{"formula": "PrPt", "sg": "Pnma", "xc": "DFT-r2SCAN", "λ at the reflectance dip [nm]": 670, "dip reflectance [%]": 42}